DFT results

Pb₆Sn₆S₈Te₃Se [Cm, No. 8] / r2SCAN meta-GGA (remark: doubtful: it includes the strain energy of another functional's geometry) / energy of mixing from Pb3Sn3S4Se2 and Pb3Sn3S4Te2 in the P3m1 structure: 3.645 meV/atom